Relaxed structures from a DFT study of Ni at the Σ5 (001) twist grain boundary in fcc Rh

They can include metastable forms and reference structures, such as a clean host or a free molecule. Learned potentials proposed many of the starting structures, and made any amorphous part.

A bicrystal and its third vector (NiRh149, net moment 1.8 μB), relaxed in r2SCAN:
150
Lattice="6.0093 6.0093 0.0008 -6.0093 6.0093 0 -1.7928 2.9923 28.9831" pbc="T T T"
Rh 1.199 3.609 0.052
Rh 1.199 9.619 0.051
Rh -1.802 6.613 1.847
Rh 4.207 6.613 1.847
Rh 0.625 1.819 2.096
Rh -0.585 4.187 2.095
Rh -4.228 5.394 2.094
Rh 1.781 5.393 2.094
Rh 0.626 7.829 2.096
Rh -3.017 9.036 2.097
Rh 2.992 9.037 2.096
Rh -0.585 10.196 2.096
Rh -1.204 2.393 3.912
Rh -2.398 4.822 3.915
Rh 3.612 4.823 3.916
Rh -0.011 6.013 3.916
Rh -3.593 7.208 3.915
Rh 2.416 7.208 3.914
Rh -1.204 8.402 3.913
Rh -0.011 12.023 3.915
Rh 1.205 3.607 3.952
Rh 1.205 9.616 3.952
Rh 0.602 1.795 5.826
Rh -0.607 4.21 5.825
Rh -4.203 5.418 5.829
Rh 1.807 5.417 5.829
Rh -1.801 6.61 5.826
Rh 4.208 6.61 5.826
Rh 0.602 7.804 5.825
Rh -2.995 9.013 5.825
Rh 3.014 9.013 5.826
Rh -0.607 10.219 5.826
Rh -1.193 2.404 7.723
Rh 1.197 3.607 7.731
Rh -2.409 4.801 7.726
Rh 0.002 6.01 7.727
Rh -3.597 7.219 7.728
Rh 2.412 7.219 7.728
Rh -1.193 8.414 7.724
Rh 1.197 9.616 7.732
Rh -2.409 10.811 7.727
Rh 0.001 12.02 7.728
Rh -0.598 4.217 9.63
Rh -4.205 5.41 9.626
Rh 1.805 5.41 9.632
Rh -1.802 6.604 9.624
Rh 4.206 6.602 9.626
Rh -5.4 7.812 9.629
Rh 0.612 7.81 9.63
Rh -3.012 9.018 9.63
Rh 3 9.016 9.629
Rh -0.599 10.224 9.63
Rh -1.202 2.404 11.505
Rh 1.205 3.621 11.545
Rh -2.41 4.813 11.535
Rh 0.017 6.01 11.543
Rh -3.609 7.201 11.534
Rh 2.404 7.196 11.542
Rh -1.202 8.413 11.505
Rh 1.208 9.625 11.538
Rh -2.415 10.82 11.543
Rh 0.012 12.016 11.535
Rh -5.424 7.832 13.349
Rh 3.023 8.996 13.348
Rh -0.62 10.199 13.349
Rh -0.628 4.195 13.374
Rh -1.78 6.629 13.35
Rh 4.237 6.624 13.376
Rh 0.591 7.839 13.374
Rh -2.991 8.988 13.373
Rh -4.204 5.408 13.593
Rh 1.805 5.408 13.601
Rh -1.197 2.401 15.397
Rh -1.197 8.41 15.398
Rh -2.406 5.978 15.634
Rh -4.775 7.198 15.631
Rh 2.383 9.621 15.637
Rh 0.017 10.838 15.634
Rh 0.062 4.825 15.668
Rh 1.23 7.153 15.666
Rh -3.622 9.667 15.671
Rh -2.452 11.991 15.669
Rh -1.791 4.188 17.45
Rh -2.984 7.813 17.45
Rh -0.6 12.629 17.449
Rh -4.201 5.404 17.487
Ni 1.809 5.405 17.531
Rh -0.593 6.61 17.456
Rh 3.016 7.806 17.457
Rh -5.406 9.01 17.457
Rh 0.594 9.003 17.451
Rh -1.798 10.207 17.457
Rh 0.008 4.804 19.346
Rh 1.21 7.203 19.346
Rh -3.601 9.613 19.343
Rh -2.399 12.013 19.346
Rh -1.193 2.399 19.362
Rh -2.387 6.009 19.362
Rh -4.804 7.214 19.362
Rh -1.194 8.409 19.362
Rh 2.414 9.601 19.361
Rh -0.003 10.808 19.363
Rh -1.798 4.202 21.25
Rh -4.201 5.405 21.26
Rh 1.809 5.405 21.253
Rh -0.586 6.605 21.258
Rh -2.997 7.804 21.25
Rh 3.012 7.798 21.253
Rh -5.402 9.017 21.254
Rh 0.607 9.011 21.252
Rh -1.804 10.211 21.253
Rh -0.592 12.614 21.256
Rh 2.417 9.611 23.15
Rh 0.013 4.805 23.157
Rh -2.397 6.003 23.152
Rh -4.806 7.212 23.153
Rh 1.21 7.215 23.156
Rh -7.211 8.408 23.155
Rh -1.202 8.409 23.155
Rh -3.599 9.609 23.152
Rh 0.015 10.808 23.154
Rh -2.395 12.007 23.156
Rh -1.786 4.205 25.053
Rh -4.201 5.411 25.053
Rh -0.596 6.606 25.052
Rh -2.997 7.801 25.054
Rh 3.014 7.801 25.053
Rh -5.41 9.006 25.053
Rh 0.601 9.006 25.054
Rh -1.786 10.212 25.053
Rh -4.201 11.421 25.055
Rh -0.595 12.614 25.054
Rh -3.599 9.609 26.929
Rh 2.412 9.61 26.929
Rh 0.004 4.816 26.966
Rh -2.384 6.009 26.966
Rh -4.812 7.202 26.965
Rh 1.198 7.203 26.966
Rh -7.2 8.396 26.968
Rh -1.19 8.395 26.969
Rh 0.004 10.824 26.966
Rh -2.383 12.018 26.966
Rh -1.811 4.18 28.785
Rh -4.177 5.387 28.782
Rh -3.018 7.822 28.787
Rh 2.99 7.822 28.788
Rh -5.386 9.032 28.785
Rh 0.623 9.032 28.785
Rh -1.812 10.19 28.786
Rh -4.177 11.397 28.783

A bicrystal and its third vector (NiRh74, net moment 1.7 μB), relaxed in r2SCAN:
75
Lattice="6.0093 0 0.0004 0 6.0093 0.001 -1.7928 2.9952 28.9537" pbc="T T T"
Rh 1.202 3.609 0.048
Rh 4.206 0.606 1.844
Rh 0.625 1.822 2.092
Rh 2.992 3.03 2.093
Rh 5.425 4.19 2.094
Rh 1.781 5.396 2.092
Rh 2.416 1.202 3.912
Rh 4.806 2.395 3.91
Rh 1.206 3.609 3.949
Rh 3.612 4.825 3.913
Rh -0.011 6.016 3.913
Rh 4.209 0.604 5.823
Rh 0.603 1.797 5.823
Rh 3.014 3.007 5.823
Rh 5.403 4.213 5.823
Rh 1.808 5.421 5.826
Rh 2.413 1.213 7.725
Rh 4.817 2.407 7.721
Rh 1.197 3.61 7.728
Rh 3.601 4.804 7.724
Rh 0.002 6.013 7.725
Rh 0.611 1.805 9.627
Rh 3 3.011 9.627
Rh 5.412 4.219 9.628
Rh 1.805 5.413 9.626
Rh 4.207 6.606 9.623
Rh 2.404 1.193 11.534
Rh 4.808 2.407 11.506
Rh 1.207 3.622 11.538
Rh 3.598 4.815 11.536
Rh 0.015 6.012 11.535
Rh 0.59 1.83 13.361
Rh 3.021 2.984 13.361
Rh -0.625 4.196 13.362
Rh 4.235 6.63 13.363
Rh 1.806 5.412 13.585
Rh 4.813 2.406 15.388
Rh 2.383 3.658 15.65
Rh 0.058 4.835 15.647
Rh 3.563 5.982 15.648
Rh 1.236 7.162 15.646
Rh 3.018 1.803 17.432
Rh 0.603 3.003 17.433
Rh 4.214 4.201 17.432
Rh -0.594 6.616 17.432
Ni 1.81 5.409 17.506
Rh -1.192 2.404 19.335
Rh 2.411 3.608 19.319
Rh 0.008 4.807 19.321
Rh 3.612 6.01 19.321
Rh 1.21 7.208 19.321
Rh 0.608 3.008 21.22
Rh 4.211 4.207 21.219
Rh 1.81 5.409 21.225
Rh -0.589 6.61 21.224
Rh 3.013 7.807 21.219
Rh -1.201 2.404 23.125
Rh 2.417 3.606 23.117
Rh 0.016 4.804 23.121
Rh 3.613 6.007 23.12
Rh 1.206 7.217 23.121
Rh 0.601 3.002 25.021
Rh 4.225 4.209 25.021
Rh 1.81 5.416 25.021
Rh -0.595 6.61 25.021
Rh 3.014 7.805 25.021
Rh 2.412 3.605 26.896
Rh 0.005 4.821 26.933
Rh 3.626 6.013 26.934
Rh 1.2 7.208 26.932
Rh -1.19 8.4 26.938
Rh 0.624 3.028 28.751
Rh 4.199 4.185 28.753
Rh 1.833 5.392 28.75
Rh 2.991 7.826 28.755
